DFT (r2SCAN) gives HfZr2NiIr2Al3 [Amm2] a ρλ along the worst axis of 59.9 ×10⁻¹⁶ Ω m².
DFT (r2SCAN) predicts that RhRuS4 [P21/c] has a single-crystal elastic constant C11 of 333 GPa, a single-crystal elastic constant C12 of 74.1 GPa, a single-crystal elastic constant C13 of 71.3 GPa, a single-crystal elastic constant C22 of 309 GPa, a single-crystal elastic constant C23 of 84.7 GPa and a single-crystal elastic constant C33 of 289 GPa.
r²SCAN+U predicts that Li2NiAlO4 [P2/m] has a mean Bader charge on lithium atoms of 0.90 e, a mean Bader charge on nickel atoms of 1.42 e, a mean Bader charge on aluminum atoms of 2.58 e and a mean Bader charge on oxygen atoms of -1.45 e.
r²SCAN shifted to the HSE06 gap predicts that Zn2Pt3O8 [C2/m] has an energy at which direct absorption first reaches 1 per micrometre of 2.99 eV, a calculated energy difference ΔE (absorption onset minus band gap) of 0.21 eV, an energy at which direct absorption first reaches 10 per micrometre of 3.49 eV, a direct absorption coefficient at 589 nm of 0.00 per μm and an ideal solar cell efficiency for a 0.5 μm thick absorber with direct absorption only of 4.3 %.